RbMg4ScAs4 (space group No. 10); r2SCAN+rVV10 (remark: doubtful: it includes the strain energy of another functional's geometry); E_form -0.8 eV/atom